Simulation summary

With optB88-vdW//rev-vdW-DF2, we obtain for the O-transfer step from adsorbed CH2CO to the Ir(100) surface, CH2CO* → CH2C* + O* (remark: the same calculation in rev-vdW-DF2 missed its lab check) a barrier height from the adsorbed reactant to the transition state of 0.80 eV and an energy of the activated complex relative to the reactant in the gas phase of -1.50 eV. Calculations on rhodium on the hafnium site (RhHf) in m-hafnium oxide (+2 charge state, S = 3/2, symmetry close to C1) with HSE06 (remark: a lower, rearranged state exists) yield a total spin population on the Hf atoms of -0.03 electrons, a total spin population on the O atoms of 1.89 electrons and a total spin population on the Rh atoms of 1.14 electrons. With transition-state theory on PBEsol with r2SCAN+rVV10's prefactor, we obtain for a single Si adatom on Al(110) (remark: the same calculation in r2SCAN+rVV10 missed its lab check on barriers; the prefactor is assumed, and may be tenfold off) a surface exchange rate per path for the adatom at 25 °C of 0.035 s⁻¹, a surface exchange rate per path for the adatom at 100 °C of 24 s⁻¹, a surface exchange rate per path for the adatom at 250 °C of 40000 s⁻¹ and a surface exchange rate per path for the adatom at 400 °C of 2.4e+06 s⁻¹. Calculations on an O atom (bonded to 2 In and 1 Zn at 1.91 to 2.16 Å) in amorphous oxide with a metal composition of In:Ga:Zn = 5:1:6 (pristine structure from quench run 7) with HSE06 on r2SCAN geometries (remark: such values missed their lab check; a learned potential made the glass) yield a nuclear quadrupole coupling constant C_Q of ¹⁷O of 4.39 MHz. With r2SCAN+rVV10, we obtain for the band of the Si-O stretch of O bonded to Hf and Si (one mode per cell) at the reacting site after the step O-H* + Hf(NMe2)4 → O-Hf(NMe2)3* + HNMe2 on β-Si3N4(0001) with surface densities of 6.0 nm⁻² for OH and 6.0 nm⁻² for NH (simulation cell of 1.5 nm²) (remark: such values missed their lab check in r2SCAN+rVV10; the product may have lower forms) a wave number (harmonic) of 1008 1/cm and a harmonic frequency of the deuterated isotopologue (D replacing H) of 999 1/cm. Calculations on an In atom (bonded to 6 O; 3.25 Å from the defect) at an O vacancy holding one H (charge +1; as H on metal; the missing O was bonded to 4 In; nearest metals In at 2.0 Å, In at 2.4 Å, In at 2.5 Å, In at 2.7 Å and Zn at 3.1 Å) in amorphous In-Zn-O with In:Zn = 5:1 with r2SCAN (remark: not checked against measurements; a learned potential made the glass; without the cell's charged background, about 0.2 eV higher per unit of positive charge; with the core hole its sign may differ) yield an initial-state In 1s core-level shift (CLS) from the mean In binding energy in the defect-free film of 0.67 eV and an In 1s BE shift (initial state only, same atom, defective minus pristine) of 0.10 eV. Calculations on the boron–lanthanum complex (BSi–LaHf) in HfSiO4 (hafnium silicate) (I41/amd, no. 141) (charge 0, Cs symmetry, local vibrational mode: the 2nd highest of 3) with r2SCAN (remark: its lab check passed, but had no case like this; may lie within the host's longitudinal optical band) yield a wave number within the harmonic approximation of 1157 1/cm and a harmonic wavenumber ν̃ after ¹¹B → ¹⁰B isotope substitution of the defect boron atom of 1185 1/cm. Calculations on an O atom (neighbours Zn at 2.00 Å (which has 3 O), In at 2.14 Å (5 O), In at 2.22 Å (5 O), Zn at 2.23 Å (5 O), Zn at 2.24 Å (5 O); 2.85 Å from the defect) at an O vacancy with one H 2.7 Å away (charge 0; as H on metal; the missing O was bonded to 1 In and 3 Zn; the metals nearest to the vacant site are Zn at 1.8 Å, Zn at 1.9 Å, Zn at 1.9 Å, In at 2.6 Å and In at 2.9 Å) in amorphous In-Zn-O with In:Zn = 1:2 with r2SCAN (remark: a learned potential made the glass; it may ionize in a larger cell; this form is never the stable one in HSE06) yield a s-orbital spin population in the atom's PAW sphere of 0.004 electrons and a l = 1 projected spin population in the atom's PAW augmentation sphere of 0.040 electrons.